{"formula": "Sc3FeCo8", "sg": "R3m", "xc": "r2SCAN", "formation energy from the elements [eV per atom]": -0.20}
{"formula": "HfNi6Ga", "sg": "P4/mmm", "xc": "r2SCAN", "occupation n_5d per Hf atom": 3.3, "barycentre of the filled part of the Hf 5d band referenced to the Fermi energy [eV]": -3.17, "occupation n_3d per Ni atom": 8.9, "barycentre of the filled part of the Ni 3d band referenced to the Fermi energy [eV]": -1.93, "occupation n_4s per Ga atom": 1.3, "barycentre of the filled part of the Ga 4s band referenced to the Fermi energy [eV]": -7.52}
{"formula": "CaInMo2O8", "sg": "I-4", "xc": "r2SCAN+U", "ρ [g/cm^3]": 5.41}
{"formula": "21H-SiC", "sg": "P3m1", "xc": "r2SCAN", "distance to the convex hull [meV/atom]": 0.0, "E_coh [eV per atom]": 6.44, "ρ [g/cm^3]": 3.22, "observed": "SiC (phase not stated): cohesive energy = 294.9 kcal/mol, density = 3.21 g/cm³ (platelets)"}